Compound, System, Theory, Remark, Result
CH3C(C)CH2 + O → CH3C(C)CH + OH reaction with all species adsorbed on W(110), -, optB88-vdW//rev-vdW-DF2, not checked against measurements, energy of reaction with all species adsorbed separately 0.78 eV
bare RuAl (110) substrate, "surface Ru atom (bonded to 6 Al and 4 Ru, and to O and Si of the adsorbate; 0.2 Å above the adsorbate-free surface's top heavy atom) beside reacted Si(OEt)4 (split into C6H15O3Si (on Al and Ru) and C2H5O (on Al and Ru)), coverage 1.00 per nm²", r²SCAN on r²SCAN+rVV10 geometries, other products may be lower, "ground-state Bader charge of Ru -1.49 e; Bader charge on core-ionised Ru, counting the hole's positive charge -1.41 e"
gas-phase dissociative electron attachment e⁻ + B(allyl)Me2 → B(allyl)Me + CH3⁻, -, B2GP-PLYP-D3(BJ)//ωB97X-D3(BJ), not checked against measurements, 0 K thermochemical limit for the reaction 3.71 eV
BO* → B* + O* on Al/Sc-terminated Al3Sc(111), -, harmonic transition-state theory on optB88-vdW//rev-vdW-DF2, the same calculation in rev-vdW-DF2 missed its lab check on barriers; the surface itself rearranges; an adsorbed atom has sunk below the surface; the saddle has no imaginary mode on a rigid slab, base-10 logarithm of the per-site reverse rate constant in s⁻¹ at 300 °C and unit coverages 0.8
a-In–Ga–Zn–O with cation ratio In:Ga:Zn = 3:1:2, "mean spectrum of 32 random O atoms, defect-free, 1 eV broadening, energy scale calibrated to ZnO's measured peak", LAK with a full core hole on r²SCAN geometries, not checked against measurements; a learned potential made the glass, σ_peak of the O K-edge absorption (single peak) 0.88 Mb
low-density a-InGaZnO4 model with ρ = 5.24 g·cm⁻³, "O atom (bonded to 1 In and 2 Ga; 2.79 Å from the defect) at an O vacancy (charge +2; the missing O was bonded to 2 Ga and 1 Zn; nearest metals Zn at 2.8 Å, Ga at 3.0 Å, Ga at 3.1 Å, Ga at 3.1 Å and Zn at 3.1 Å)", DFT-r2SCAN, such values missed their lab check; a learned potential made the glass; includes a lasting rearrangement of the glass, ¹⁷O C_Q 5.78 MHz; η (EFG) 0.17
two-atom system of uncharged Ti and Br in free space, "lowest electronic state found, head-on collision, by centre-of-mass energy", scalar-relativistic ωB97M-V, not checked against measurements, turning-point distance for a collision energy of 1000 eV 0.546 Å; turning-point distance for a collision energy of 3000 eV 0.3807 Å
CHCCHCHC(ads) → CCHCHC(ads) + CH(ads) on Rh(111), -, rev-vdW-DF2, this method missed its lab check, reaction barrier measured from the adsorbed reactant 0.83 eV